First-principles data

Q: What does CCSD(T)//ωB97X-D3(BJ) give for the gas-phase dissociative ionization e⁻ + AlH2Cl → AlHCl⁺ + H + 2 e⁻ (remark: not checked against measurements)?
A: The thermochemical reaction threshold ΔE(0 K) is 10.99 eV.